| Formula | Symmetry | Method | Result |
|---|---|---|---|
| Ba-Ir-Cu-Ga compound BaIrCuGa2 | P4/mmm, no. 123 | DFT-r2SCAN | real relative permittivity (n² − k²) at 633 nm 13; imaginary permittivity ε″ at 633 nm 10 |
| Y-Sc-Mg compound Y3Sc2Mg | P4/mmm, no. 123 | DFT-r2SCAN | C_abs/V of a small sphere in water (400–700 nm) 21 μm²/μm³; C_abs/V of a small sphere in water (700–1350 nm) 7.0 μm²/μm³ |
| Sc-Pt-Al compound Sc3Pt12Al | P4/mmm, no. 123 | DFT-r2SCAN | C_abs/V of a small sphere in water (400–700 nm) 7.8 μm²/μm³; C_abs/V of a small sphere in water (700–1350 nm) 4.6 μm²/μm³ |
| ordered GeSe0.5S0.5 | Pmc2_1, no. 26 | r2SCAN+rVV10 | theoretical hydrostatic deformation potential of the lowest direct gap (dE/d ln V) 1.06 eV; modulus of hydrostatic compression 26.1 GPa |
| Sr2Au5Al | I4mm | DFT-r2SCAN | average interband dielectric loss factor ε″ over the 800–2500 nm band 28 |
| strontium nickel iridium silicide SrNiIrSi2 | I-4m2, no. 119 | DFT-r2SCAN | maximum ρλ over the transport axes 17.9 ×10⁻¹⁶ Ω m² |
| cesium copper gold fluoride Cs2CuAuF8 | Immm, no. 71 | r2SCAN shifted to the HSE06 gap | index of refraction for a-polarized light (589 nm) 1.48; refractive index n along [010] at λ = 589 nm 1.74; refractive index nc at 589 nm 1.74 |
| AcMgGeCl | R-3m | r2SCAN+rVV10 shifted to the HSE06 gap | real part of the refractive index at 589 nm with the electric field perpendicular to c 4.44; refractive index nc at 589 nm 4.39 |